Within r²SCAN, cubic Li2AuSn (F-43m) is found to have an elastic stiffness constant C11 of 79.4 GPa, an elastic stiffness constant C12 of 57.8 GPa and an elastic stiffness constant C44 of 51.6 GPa.